r2SCAN meta-GGA run on amorphous InGaZnO4 generated with a cooling rate of 3 K/ps, O atom (bonded to 1 Ga and 3 Zn; 3.28 Å from the defect) at an O vacancy (charge +2; the missing O was bonded to 2 In, 1 Ga and 1 Zn; nearest metals In at 2.3 Å, Zn at 2.4 Å, In at 2.4 Å, Ga at 2.7 Å and Zn at 3.2 Å) (remark: such values missed their lab check; a learned potential made the glass) finished: oxygen-17 quadrupolar coupling C_Q = 2.82 MHz, asymmetry parameter of the nuclear quadrupole interaction = 0.48